Formula, Space group, System, Functional, Result
stranskiite (CuZn₂As₂O₈), -, +2.25% (010) biaxial strain, DFT (r2SCAN), largest on-site spin moment 0.666 Bohr magnetons
Ge1 O8 Si2 Sn1, "P1, #1", +0.8% axial strain in the [001] direction, DFT-PBE, average volume per atom 17.7 Å³ per atom
Ge1 Si1, "Amm2, #38", -1.2% (100) biaxial strain, Tersoff (force field), lowest zone-centre optic mode frequency (negative when imaginary) 121.6 cm⁻¹
RuCoNi2Si8, R-3m, +3.6% biaxial strain in the (11-20) plane, DFT-PBE, average volume per atom 14.1 Å³ per atom